DFT results

2D In2S3 monolayer of the α-In2Se3 structure type, at +2% biaxial strain, in a form with sixfold metals and the middle anion moved towards a lower metal, on the polar form's lattice by r2SCAN+rVV10 (remark: not checked against measurements) → energy relative to the polar phase 29.81 meV per 5-atom cell